## F6 Ir1 Pd1 [R-3]
HSE06 results
theoretical band gap: 2.0 eV